First-principles data

O vacancy with one H inside, in amorphous InZnO (cation ratio In:Zn = 1:1), mean across sites / r2SCAN + transition-state theory (remark: a learned potential made the glass; not checked against measurements; in r2SCAN it would probably ionise first at some sites) / log10 hopping rate [s⁻¹], metal-bound H to OH, lowest-Ea hop, charge state +1, 100 °C: -1.9 / log10 hopping rate [s⁻¹], metal-bound H to OH, lowest-Ea hop, charge state +1, 250 °C: 2.4 / log10 hopping rate [s⁻¹], metal-bound H to OH, lowest-Ea hop, charge state +1, 400 °C: 4.8
LuGe2 (Cmcm) / RPBE (remark: not checked against measurements) / electron-phonon coupling constant λ: 0.596 / a-axis transport EPC constant: 0.695 / λtr along the b axis: 0.587 / transport EPC constant λtr (c axis): 0.663 / ωln (log-averaged phonon frequency): 12.4 meV
reaction Mo(CH2CHCH2)4* + O* → Mo(CH2CHCH2)3(CH2CHCH)* + OH* on the Mo(110) surface / rev-vdW-DF2 (remark: this method missed its lab check) / reaction barrier referenced to the separately adsorbed reactants: 1.22 eV
bare Cu(111), octylphosphonic acid adsorbed, 1.48 nm² cell / transition-state theory on optB88-vdW//r2SCAN+rVV10 (remark: not checked against measurements; crowded by its periodic images) / Ea(molecular desorption, 250 °C) in the Arrhenius rate law: 1.67 eV / log10 of the rate coefficient for molecular desorption in s⁻¹ at 150 °C: 0.3 / log10 of the rate coefficient for molecular desorption in s⁻¹ at 250 °C: 4.1 / log10 of the rate coefficient for molecular desorption in s⁻¹ at 350 °C: 6.7 / log10 of the rate coefficient for molecular desorption in s⁻¹ at 450 °C: 8.5
gaseous GeO(OH), name: hydroxooxogermanium / ωB97X-D3(BJ) / ZPVE: 0.415 eV
amorphous indium gallium zinc oxide with an atomic ratio of In:Ga:Zn = 5:1:3, O atom (neighbours Zn at 2.01 Å (which has 4 O), In at 2.17 Å (6 O), Zn at 2.34 Å (5 O), In at 2.43 Å (6 O), In at 2.48 Å (6 O)), sample from quench run 2, no defects, structurally rearranged to lower energy, line broadening of 1 eV, absolute energy scale set by the measured peak of ZnO / r2SCAN with a full core hole (remark: not checked against measurements; a learned potential made the glass) / oxygen K-edge photoabsorption cross section at peak 1 of 3: 1.01 Mb / O K-edge absorption cross section at the 2nd of 3 peaks: 0.99 Mb / O K-edge NEXAFS cross section at the 3rd of 3 maxima: 0.36 Mb
CHFI2⁻(g) → CHI2⁻(g) + F(g) / ωB97M-V//ωB97X-D3(BJ) (remark: not checked against measurements) / 0 K dissociation energy: 3.79 eV
aluminum (Al) (Fm-3m), substitutional-interstitial Ti-B pair (Ti on the Al site), supercell, N_sites = 108 / r2SCAN (remark: not checked against measurements; the interaction reaches far, so further shells and periodic images may matter) / binding energy of the lowest-energy configuration found (positive = attractive): 0.313 eV
HNMe2 adsorbed on bare InP(110), molecular adsorption, coverage 0.68 nm⁻² / RPBE-D3//r2SCAN+rVV10 (remark: the same calculation in r2SCAN+rVV10 missed its lab check) / adsorption energy (negative if bound): -1.20 eV
Al2Y (Fd-3m), randomly placed Al atoms on Y sites, 5.9 per 100 lattice sites, or 18% of the Y sites / PBEsol / density of states at the Fermi level: 0.57 states/(eV atom)
Y-doped tetragonal (P42/nmc) ZrO2 with Y on 6.25% of cation sites and compensating vacancies on 1.56% of O sites, in-plane lattice fixed to the polar phase's (111) plane at +1% biaxial strain, most stable orientation of this phase, one Zr30Y2O63 special quasirandom structure / r2SCAN+rVV10 / ECN of Y: 7.6 / average bond length of Y: 2.321 angstrom / ECN of Zr: 6.5 / average bond length of Zr: 2.153 angstrom / ECN of O: 3.3 / average bond length of O: 2.162 angstrom
IrH(PF3)4⁻(g) → Ir(PF3)4⁻(g) + H(g) / ωB97M-V//ωB97X-D3(BJ) (remark: not checked against measurements) / 0 K dissociation energy: 0.43 eV
HfO2 (polar orthorhombic Pca2₁) doped with Ca on 6.25% of the cation sublattice and charge-balanced by vacancies on 3.12% of O sites, (001) film, εxx = εyy = +2%, single SQS cell (Hf30Ca2O62) / r2SCAN+rVV10 (remark: not checked against measurements) / a: 5.346 angstrom / b-axis length: 5.123 angstrom / cell parameter c: 5.026 angstrom
the reaction CHOH* → COH* + H* on Si/Ti-terminated Ti5Si3(0001) / harmonic transition-state theory on RPBE//rev-vdW-DF2 (remark: its magnetic state may differ from rev-vdW-DF2's; the program warned about an electronic state; the saddle is mainly another motion than the bond's breaking) / log₁₀ of the forward rate constant kf (s⁻¹) at 200 °C: 4.3 / log₁₀ of the forward rate constant kf (s⁻¹) at 300 °C: 5.9 / log₁₀ of the forward rate constant kf (s⁻¹) at 400 °C: 7.0
BH3* dissociation to BH2* + H* at the (111) surface of nickel / harmonic transition-state theory on rev-vdW-DF2 (remark: this method missed its lab check on barriers) / log₁₀ of the forward rate constant kf (s⁻¹) at 200 °C: 11.6 / log₁₀ of the forward rate constant kf (s⁻¹) at 300 °C: 11.9 / log₁₀ of the forward rate constant kf (s⁻¹) at 400 °C: 12.2 / log10 kb (s⁻¹ per site, unit coverages) at 300 °C: 10.5 / log10 of the probability of reaction per surface impingement from the gas at 300 °C: 0.0
bare Ru(0001) slab, (cyclopentadienyl)tris(dimethylamido)hafnium adsorbed on a full inhibitor layer of butanoic acid (bound by nPrCOOH → C4H7O2* + ½ H2; 6.3 per nm²), slab cell with a surface area of 1.57 nm² / optB88-vdW//r2SCAN+rVV10 (remark: not checked against measurements) / molecular adsorption energy (negative if bound): -0.81 eV
gaseous Zn(C2H5)(acac), 10 Pa in 100 Pa of N2, acac: acetylacetonate / unimolecular rate theory on ωB97M(2)//PBE0-D3(BJ) (remark: the same calculation in ωB97M-V missed its lab check on main-group rates) / log10 of the total first-order rate constant for one-step unimolecular decomposition, in s⁻¹, at 100 °C: -15.9 / log10 of the total first-order rate constant for one-step unimolecular decomposition, in s⁻¹, at 200 °C: -9.9 / log10 of the total first-order rate constant for one-step unimolecular decomposition, in s⁻¹, at 300 °C: -5.9 / log10 of the total first-order rate constant for one-step unimolecular decomposition, in s⁻¹, at 400 °C: -2.7 / temperature at which the overall one-step unimolecular dissociation rate reaches 0.01 s⁻¹: 420 °C
first transition state in the aqueous oxidation of the Si-Ge bond of SiH(GeH3)(SiH3)-GeH3 (a cluster model of SiGe) by H2O2, 3 further explicit waters, etchant at 1 mol/L, multistep oxidation; at this point: Si-O forms and 2 H transfers / B3LYP-D4/C-PCM / length of the Si–Ge bond to the leaving group: 2.536 angstrom / absolute value of the imaginary frequency: 536 cm⁻¹ / forming Si–O bond distance: 1.984 angstrom / entering group–reaction centre–leaving group angle: 176 deg
vacancy-compensated Sr-doped Hf0.75Zr0.25O2 (monoclinic, P21/c) with 6.25% Sr on cation sites and 3.12% vacancies on O sites, zero stress, one Hf23Zr7Sr2O62 special quasirandom structure (SQS) / PBEsol / ⟨ε^S⟩, static relative permittivity: 18.9 / smallest principal value of εr^S (static): 15.9 / intermediate principal clamped static permittivity ε^S: 20.1 / highest principal static relative permittivity at constant strain: 20.9
amorphous Al2O3 with 7.2 OH per nm², MoCl5 adsorbed on a full inhibitor layer of acetylacetone (enol) (bound by Hacac + OH* → C5H7O2* + H2O; 3.6 per nm²), 1.11 nm² cell, gas at 10 Pa / transition-state theory on optB88-vdW//r2SCAN+rVV10 (remark: not checked against measurements; one patch of a glass that a learned potential made; the adsorbed precursor is ionized, so this holds only at about one per cell; the slab has a lower form; with estimated vibrations) / log₁₀ of the equilibrium fractional surface coverage of the undissociated molecule at 400 °C, reactions excluded: -5.6
gaseous BMe2(NHMe), name: dimethyl(methylamino)borane / r2SCAN-D4//ωB97X-D3(BJ) (remark: not checked against measurements) / adiabatic ionization energy: 8.66 eV
silicon (Si), Zn_{Si}-V_{Si} pair, charge -1, spin 1/2, about Cs symmetry, nucleus: Zn with 6 Si at 2.72 to 2.78 Å, part of the defect, 2.78 Å from the atom with the most spin / DD-PBE0 on HSE06 geometries (remark: the isotropic part lacks core polarization) / isotropic part of the zinc-67 hyperfine coupling: -32.9 MHz / ⁶⁷Zn anisotropic hyperfine constant b (A∥ = a + 2b): 1.93 MHz
amorphous hydrogenated silicon carbonitride (a-SiCN:H) containing 39 at.% hydrogen (Si36N22C28H54 model), reaction Si-H + H2S → Si-SH + H2 of one molecule with one Si-H bond, for a single site chosen for its low-energy transition state, bond length 1.5 Å, the Si under attack bound to 2 H, 1 N and 1 C and the departing H to 1 Si / transition-state theory on r2SCAN+rVV10 (remark: not checked against measurements; the glass is a bond-switching model; may be several orders of magnitude too high; no tunnelling or back reaction) / log10 of the first-order rate constant in s⁻¹ at 25 °C for a molecule adjacent to the bond: -17.7 / log10 of the reaction rate per bond in s⁻¹ at 25 °C, in equilibrium with the gas at 1 bar: -17.9
the gas-phase ion-pair formation e⁻ + ZrCpCl3 → ZrCl3⁺ + Cp⁻ + e⁻ / r2SCAN-D4//ωB97X-D3(BJ) (remark: not checked against measurements) / Eth (thermochemical, 0 K): 10.12 eV
adsorbed HF on fluorinated bixbyite-phase Y2O3(111) with a bridging F density of 3.1 nm⁻², molecular adsorption, coverage 0.52 nm⁻² / r2SCAN+rVV10 (remark: not checked against measurements; at best metastable, as a reacted form is lower in r2SCAN+rVV10) / adsorption energy (negative if bound): -1.13 eV
N-Si2Ga dangling bond near the polar GaN/Si3N4 interfaces, 1.3 Å into the amorphous Si3N4 from interface 1, the Ga face, (0001), of GaN against Si3N4, total charge 0, reaction: N• + H2 → N-H + H / RPBE (remark: one path at one site in one model; the H2 is bound to the site; the released atom ends up bonded, not free; a doubtful saddle; no saddle lies above both ends; not checked against measurements) / reverse energy barrier: 0.44 eV
oxygen vacancy in amorphous In–Ga–O (In:Ga = 1:2), mean over samples / DD-PBE0 (remark: a learned potential made the glass; not checked against measurements) / CTL (+2/0) depth from the CBM, most stable site at each charge: 0.28 eV
Br-covered Pt(111) at a coverage of 3.7 Br atoms/nm², starting from the clean surface, A = 0.80 nm² per surface cell / RPBE//r2SCAN+rVV10 (remark: r2SCAN+rVV10 missed its lab check on level shifts; r2SCAN+rVV10's magnetism here may be an artefact) / work function: 4.78 eV / ΔWF vs. unmodified surface: -0.72 eV
scission of surface-bound CCHO into surface-bound HCO and a carbon adatom on Ir(111) / RPBE//rev-vdW-DF2 (remark: not checked against measurements) / ΔE_rxn (species adsorbed separately): 0.20 eV
surface reaction CH3NH2_ads → CH3_ads + NH2_ads on C54 TiSi2(111), Si termination / harmonic transition-state theory on r2SCAN+rVV10//rev-vdW-DF2 (remark: the same calculation in rev-vdW-DF2 missed its lab check on barriers) / log₁₀ of the forward rate constant kf (s⁻¹) at 200 °C: -6.5 / log₁₀ of the forward rate constant kf (s⁻¹) at 300 °C: -2.9 / log₁₀ of the forward rate constant kf (s⁻¹) at 400 °C: -0.5 / log10 kb (s⁻¹ per site, unit coverages) at 300 °C: -10.8 / log10 of the probability of reaction per surface impingement from the gas at 300 °C: -12.4
gaseous IrCl2(OH)⁻, doublet, anion of: dichloro(hydroxo)iridium / ωB97X-D3(BJ) / net Hirshfeld charge on the Ir atom: 0.02 e / minimum Hirshfeld charge on a single Cl atom: -0.40 e / maximum Hirshfeld atomic charge q_max(Cl): -0.33 e / total Hirshfeld charge on the hydroxido ligand: -0.29 e / Hirshfeld Nα − Nβ for the Ir atom: 0.81 / lowest spin population on an individual chlorine atom from Hirshfeld analysis: -0.01
amorphous indium gallium zinc oxide with an atomic ratio of In:Ga:Zn = 3:2:1, In atom (bonded to 6 O at 2.08 to 2.42 Å), defect-free, melt-quenched sample 1 / LAK on r2SCAN geometries (remark: such values missed their lab check, which had only other elements; a learned potential made the glass) / nuclear quadrupole interaction constant C_Q(¹¹⁵In): -165 MHz